Simulation summary

AM05 run on orthorhombic In5Bi3S3 (space group Pmm2, No. 25) finished: theoretical band gap = 0.00 eV
r²SCAN run on monoclinic ZrSnPtTe6 (space group Cm, No. 8) finished: density = 6.820 g/cm³, mean distance to the nearest neighbour = 2.800 Å, lattice constant a = 15.94 Å, lattice constant b = 4.058 Å, lattice constant c = 9.264 Å, β of the conventional cell = 108.0 °